Calculated properties

With r2SCAN, we obtain for Cu at the Σ13 symmetric tilt grain boundary of bcc Mo with boundary plane (431) and tilt axis [-111] (solute at the most compressed Mo site of the GB, 1 atom per 1.01 nm²) (remark: this method missed its lab check) a solute segregation energy, referenced to a substitutional site in bulk Mo (negative values favour segregation) of -0.73 eV.
With PBEsol, we obtain for Cu at the coincidence interface of Mo(110) with N-terminated TiN(111) (one solute atom per 0.98 nm², matched at 14:13 surface cells, rotated by 0.8°, TiN strained by 0.2% and -2.7%) (remark: not checked against measurements; an idealized interface, with no sites tried inside the TiN) a segregation energy at the most stable site, relative to a substitutional site in bulk Mo (negative = favorable segregation) of -0.31 eV.
With r2SCAN, we obtain for interfacial Si in the Mo(110)/Si3N4(0001) coincidence interface (beta polymorph of Si3N4) (substitutional on Mo (1.2 Å from the interface plane, one solute per 1.05 nm²), 15:2 commensurate cells, misorientation 19.5°, Si3N4 strains 3.6% and 1.5%) (remark: not checked against measurements; an idealized interface, with no sites tried inside the Si3N4) a solute segregation energy, referenced to a substitutional site in bulk Mo (negative values favour segregation) of -0.54 eV.